Computed values

Within HSE06 ΔSCF on r2SCAN+rVV10 geometries, an I atom (in HfI2; bonded to Hf; one of 2 alike) of the adsorbed product of the step O-H* + O-HfI3* → (O)2HfI2* + HI (earlier: HfI4 binds at O-H and loses I as HI) on amorphous SiO₂ surface at a coverage of 4.1 OH per nm² (coverage 0.69 per nm²) (remark: its lab check passed, but had no case like this; one small patch, and a learned potential made the glass; the surface is metastable, as it has a lower form; the product may have lower forms) is found to have a binding energy Eb of the iodine 3d5/2 level with respect to the vacuum level of the surface without adsorbates (calibrated to one measured line) of 625.89 eV.
Siᵢ in α-Al₂O₃ [R3̄c] (in the lowest form on its migration path) was studied in r²SCAN (remark: depends on the cell's size; a rival form or path lies close; an unsure charge correction; not checked against measurements), where its V_rel (q = +4, EF = VBM) equals 15.9 Å^3 and its relaxation volume at charge +4, Fermi level at the bottom of the conduction band equals 47.7 Å^3.
The C_O–Hᵢ pair in HfO₂ [Pca2₁] (in its lowest form at each charge) was studied in DD-r2SCAN (remark: not checked against measurements), where its lowest principal value of the force dipole tensor at defect charge q = +1, Fermi level at the top of the valence band (positive when it dilates the crystal) equals 3.4 eV, its second-largest principal value of the elastic dipole tensor Pij at q = +1 with the Fermi level at the valence band edge (positive sign for expansion) equals 8.4 eV and its highest elastic dipole principal value for the defect with charge +1, Fermi level at the top of the valence band (expansion positive) equals 16.1 eV.
Within r2SCAN+rVV10//rev-vdW-DF2, the reaction (CH3)3CNH2* + O* → CH3C(CH2)(CH3)NH2* + OH* on W(110) (remark: not checked against measurements) is found to have an energy change of the surface reaction, each species adsorbed on its own of 0.57 eV.
the reaction in which HF₂⁻ cleaves the Nb–N bond of NbO(OH)₂-NHNbO(OH)₂, a model fragment of an oxidised niobium nitride surface, in an aqueous medium (3 further explicit waters, etchant at 1 mol/L, a path on which the metal first binds the new group) was studied in PBE0-D3(BJ)/SMD//B3LYP-D4 (remark: this method missed its lab check; the change with temperature is unreliable; the metal has fewer neighbors than in many solids, so may react far more easily than its film; the metal may hold too few waters; ωB97M-V's barriers on metals are below measured ones; forms with a further bridge, which can be much lower, were left out), where its log10 of the per-bond transition state theory rate in s⁻¹ at 80 °C in 1 M etchant equals 9.4.
an isolated pair of neutral B atoms (lowest electronic state found, spin-unrestricted) was studied in scalar-relativistic r2SCAN, where its ⟨S²⟩ at 0.6 Å equals 0.00, its ⟨S²⟩ at 0.7 Å equals 0.00, its ⟨S²⟩ at 0.8 Å equals 0.00, its ⟨S²⟩ at 0.9 Å equals 0.00, its ⟨S²⟩ at 1 Å equals 6.00 and its ⟨S²⟩ at 1.1 Å equals 6.00.
Within HSE06-D3(BJ)//r2SCAN+rVV10, tetrakis(dimethylamido)hafnium adsorbed on a full inhibitor layer of hexafluoroacetylacetone (enol) (bound by Hhfac + NH2* → C5HO2F6* + NH3; 1.7 per nm²), less one molecule per cell, on a-Si₃N₄ with an areal density of 4.3 per nm² for NH₂ and 4.3 per nm² for NH (1.16 nm² cell) (remark: not checked against measurements; one patch of a glass that a learned potential made; the slab has a lower form) is found to have an energy change on adsorption of the intact molecule (negative if bound) of -1.06 eV.
Within PBE0-D3(BJ), the gas-phase reaction AlH2(CF3) → AlH + CHF3 (remark: not checked against measurements) is found to have a ΔH_298K for the reaction of 93.2 kJ/mol and a ΔrS(298 K, 1 bar) of 112 J/(mol K).